First-principles data

MACE-MPA-0 (machine-learned potential) predicts that MgZn3Sn2O8 [Pm] (remark: doubtful: the cell and its end members may not have kept one structure) has an E_mix (ref. Mg2SnO4 and Zn2SnO4, both Pbam) of 4.301 meV per atom.